PBEsol predicts that TiAu2 (space group P4/nmm, tetragonal) has a bulk modulus B of 164 GPa.
PBEsol predicts that MgLa2Y (space group P4mm) has a bulk modulus B of 33 GPa.